DFT results

* tetragonal TaVMn<sub>4</sub>Ga<sub>2</sub> (space group I4/mmm): r²SCAN (remark: doubtful) density of states within about 0.4 eV of the Fermi level 0.455 states/eV per atom, spin polarisation near the Fermi level 21.43 %, highest zone-centre vibration of the computed cell 270.8 cm⁻¹, largest spin moment on one atom 3.109 μB
* tetragonal Au<sub>2</sub>In (space group I4/mcm): GGA-PBEsol energy of formation -0.13 eV/atom